Simulation summary

Compound & Symmetry & Case & Method & Remark & Result \\
\hline
MgCd$_2$In$_2$SiO$_8$ & No. 8 & - & SevenNet-0 (machine-learned potential) & - & Debye characteristic temperature from elastic data 364.9 K \\
BiSbSeTe$_2$ & - & two-dimensional crystal & HSE06 hybrid DFT & doubtful & ionization energy 6.04 eV \\
Mg$_2$CdZn$_3$O$_6$ & No. 156 & $\mathrm{P_{O}}$ (site 5 of 6), 1 in 18 & PBE0 & doubtful: the moment doesn't fit the electron count, so bands are partly filled on this k-mesh & calculated width of the largest electronic gap close to E$_F$ 0.549 eV; calculated energy gap between occupied and unoccupied states 0.000 eV; net magnetic moment of the simulation cell (spin only) 1.5 μ_B; largest on-site spin moment 0.415 μ_B \\
(11-20) ordered ZnS$_{0.6}$Se$_{0.4}$ surface & No. 160 & 5.9 Å film & DFT (PBE) & - & surface energy γ 0.36 J/m2 \\
CoPtNi & No. 156 & - & MACE-MPA-0 (machine-learned potential) & without LO-TO splitting & ω$_{max}$(Γ) 248 cm^-1 \\
LaYTa$_2$O$_8$ & No. 5 & - & DFT (PBE) & - & V/N 13.3 Å3/atom \\
C14 HfAl$_2$ & - & $\mathrm{Sc_{Hf}}$, 1 in 12 & DFT (PBEsol) & - & unit-cell parameter a 5.213 Å; lattice parameter c 8.656 Å; average of the 16 shortest interatomic distances from the doping site 3.115 Å; relative change in mean atomic volume 0.339 % \\
ReMn$_5$Pt$_2$ & No. 123 & - & r2SCAN meta-GGA & - & DOS within ~0.4 eV of E$_F$ 0.750 states/eV per atom; spin polarization around the Fermi energy -13.92 %; largest on-site spin moment 3.783 μ_B \\